Calculated properties

Ru(0001)/corundum-type Ga<sub>2</sub>O<sub>3</sub>(0001) by r2SCAN+rVV10 (remark: this method failed a lab check: a work of adhesion's change between two substrates) => reversible work per unit area to separate the interface into two free surfaces 1.65 J/m², adhesion work (no more than twice the surface energy of the metal) 1.65 J/m², contact angle 119 degrees
cubic CdS(111)A/trigonal Ge<sub>2</sub>As<sub>2</sub>Te<sub>5</sub>(0001) by r2SCAN+rVV10 => work per unit area to separate the interface into two free surfaces 0.40 J/m², shortest nearest-neighbor distance across the interface 3.14 Å, interface dipole Δ 0.46 eV
bilayer graphene by r2SCAN+rVV10 (remark: this method failed a lab check: work of separation) => energy per unit area required to separate the layers 0.316 J/m²
orthorhombic Ir<sub>2</sub>Si(001)/orthorhombic V<sub>3</sub>B<sub>4</sub>(001) by r2SCAN+rVV10 => work per unit area to separate the interface into two free surfaces 4.81 J/m², shortest nearest-neighbor distance across the interface 2.25 Å, contact potential difference (CPD) 1.10 eV
Ir(111)/ZnTiO<sub>3</sub>(0001) by r2SCAN+rVV10 (remark: this method failed a lab check: a work of adhesion's change between two substrates) => reversible work per unit area to separate the interface into two free surfaces 1.19 J/m², adhesion work (no more than twice the surface energy of the metal) 1.19 J/m², contact angle 126 degrees
cubic LaMg(110)/hexagonal PtSn(10-10) by r2SCAN+rVV10 => work per unit area to separate the interface into two free surfaces 2.71 J/m², shortest nearest-neighbor distance across the interface 2.86 Å, contact potential difference (CPD) -1.13 eV
Cmcm Y3Ge4(001) on I41/amd Mg2NF(101) by r2SCAN+rVV10 (remark: this method failed a lab check: work of separation) => work per unit area to separate the interface into two free surfaces 1.58 J/m²
Pd(001)/β-gallia-type Ga<sub>2</sub>O<sub>3</sub>(100) by r2SCAN+rVV10 (remark: this method failed a lab check: a work of adhesion's change between two substrates) => reversible work per unit area to separate the interface into two free surfaces 1.04 J/m², adhesion work (no more than twice the surface energy of the metal) 1.04 J/m², contact angle 120 degrees
Fe(110) on HfC(001) (rock salt structure) by r2SCAN+rVV10 => reversible work per unit area to separate the interface into two free surfaces 3.13 J/m², adhesion work (no more than twice the surface energy of the metal) 3.13 J/m², contact angle 84 degrees, metal–substrate distance 2.16 Å; vs expt.: Fe on HfC: work of adhesion = 2.87 J/m² (1823 K, liquid metal, in vacuum, sessile drop contact angle)
cubic CsH(100)/tetragonal CaWO<sub>4</sub>(001) by r2SCAN+rVV10 => work per unit area to separate the interface into two free surfaces 0.28 J/m², shortest nearest-neighbor distance across the interface 2.20 Å, interface dipole Δ -1.15 eV
cubic CoCr<sub>2</sub>O<sub>4</sub>(111)/trigonal PtS<sub>2</sub>(0001) by r2SCAN+rVV10 => work per unit area to separate the interface into two free surfaces 0.30 J/m², shortest nearest-neighbor distance across the interface 1.50 Å, interface dipole Δ -0.31 eV
tetragonal Mn<sub>2</sub>Au(103)/hexagonal C(0001) by r2SCAN+rVV10 => work per unit area to separate the interface into two free surfaces 0.43 J/m², shortest nearest-neighbor distance across the interface 3.32 Å, contact potential difference (CPD) 0.23 eV
rhombohedral InSe(0001)/cubic ZnSe(111)A by r2SCAN+rVV10 => work per unit area to separate the interface into two free surfaces 0.36 J/m², shortest nearest-neighbor distance across the interface 2.95 Å, interface dipole Δ -0.50 eV
P-3m1 NiTe2(0001) on Im-3m Mo(111) by r2SCAN+rVV10 => work per unit area to separate the interface into two free surfaces 2.29 J/m², shortest nearest-neighbor distance across the interface 2.62 Å, contact potential difference (CPD) 0.70 eV
Pnma LaGaO3(100) on I4/mmm BaO2(001) by r2SCAN+rVV10 => work per unit area to separate the interface into two free surfaces 0.79 J/m², shortest nearest-neighbor distance across the interface 2.44 Å, interface dipole Δ 1.05 eV
tetragonal Pt<sub>2</sub>Si(112)/monoclinic MoO<sub>2</sub>(10-1) by r2SCAN+rVV10 => work per unit area to separate the interface into two free surfaces 1.27 J/m², shortest nearest-neighbor distance across the interface 1.66 Å, contact potential difference (CPD) 0.60 eV